When ordered Ba0.25Sr0.75PtTe (#12) (+0.5% uniaxial strain along [010]) is calculated with GGA-PBEsol, the strain energy per atom is 0.152 meV atom⁻¹ and the uniaxial normal stress (compression negative) is 0.395 GPa. When an atomically thin sheet of BiSb3SeTe5 (+4% uniaxial strain in its plane, at right angles to a shortest lattice vector, other dimensions held) is calculated with GGA-PBEsol, the effective mass of electrons is 0.10 m_0. When MnNi3Sc2 (#65) is calculated with GGA-PBEsol, the net spin moment is 0.7 μB per atom. When Fe3Ni4Pt (#47) (-0.5% uniaxial strain along [100]) is calculated with GGA-PBEsol, the density of states N(E) averaged over approximately E_F ± 0.2 eV is 0.871 states/eV per atom, the spin polarisation of the electronic states near the Fermi level is -56.98 %, the highest spin magnetic moment among all atomic sites is 2.826 Bohr magnetons, the strain energy per atom is 0.332 meV atom⁻¹ and the uniaxial normal stress (compression negative) is -1.575 GPa. We ran r2SCAN+SOC on CoPtY2 (#123) and found that its density of states N(E) averaged over approximately E_F ± 0.2 eV is 0.436 states/eV per atom, its highest spin magnetic moment among all atomic sites is 1.518 Bohr magnetons and its maximum absolute local orbital moment is 0.056 Bohr magnetons. We ran vdW-DF-C09 on AsLiSr (#194) and found that its calculated minimum vertical band gap is 1.381 eV. When Ta3Ga4 (Immm) is calculated with GGA-PBEsol, the calculated band gap E_g is 0.0 eV. When Hg3SSe5Zn3 (#156) is calculated with r²SCAN, the cell parameter a is 4.138 Å, the lattice parameter c is 20.66 Å, the density is 6.638 g/cm3, the ⟨d_NN⟩ is 2.511 Å, the minimum first-shell coordination distance d_min of Zn is 2.450 Å and the longest center-to-vertex distance in the Zn coordination polyhedron is 2.510 Å.